First-principles data

TASK gives N-decorated O vacancy near the interface of amorphous HfO2 on amorphous In3GaZn2O8 (0.5 Å into the amorphous In3GaZn2O8 from interface 1) (remark: one site in one model; a metastable level in HSE06; the glass itself may hold the carrier; includes a wider rearrangement of the stack; the same calculation in HSE06 missed its lab check) a thermodynamic charge-state transition energy (+3/+2) measured from the valence band top of amorphous In3GaZn2O8 of 1.53 eV and a thermodynamic charge-state transition energy (+2/+1) measured from the valence band top of amorphous In3GaZn2O8 of 0.71 eV.